Simulation summary

- substitutional Sb on the Rh site 0.5 Å below the Si-terminated (011) surface of MnP-type RhSi, axes b < a < c, Sb relaxes off the site: rev-vdW-DF2 (remark: metastable, as the impurity lies lower away from the site) height of Sb above the clean surface's top atoms 0.87 Å, displacement of Sb from the lattice site 1.56 Å, distance from Sb to the nearest Rh 2.67 Å, distance from Sb to the nearest Si 2.77 Å, Bader charge of Sb 0.21 e, largest displacement of a host atom 0.41 Å